Computed values

| Formula | System | Method | Remark | Fermi-contact hyperfine coupling a for silicon-29 [MHz] | Anisotropic ²⁹Si hyperfine constant b (A∥ = a + 2b) [MHz] |
|---|---|---|---|---|---|
| 4H-carborundum | phosphorus substitutional on carbon paired with a scandium substitutional on silicon (P_C–Sc_Si), 4H polytype, charge +1, spin 1/2, on the quasi-cubic site of C and the quasi-cubic site of Si, about Cs symmetry, nucleus: Si with 4 C at 1.86 to 1.88 Å, 1.86 Å from the atom with the most spin, mean of 2 alike | PBEsol on HSE06 geometries | the isotropic part lacks core polarization | 15.7 | 0.42 |
| elemental silicon | silicon vacancy paired with interstitial lithium (V_Si–Li_i), charge +1, spin 1, about C3v symmetry, nucleus: Si with 4 Si at 2.35 to 2.39 Å, 6.68 Å from the atom with the most spin, mean of 3 alike | DD-PBE0 on HSE06 geometries | the isotropic part lacks core polarization | 1.44 | 0.70 |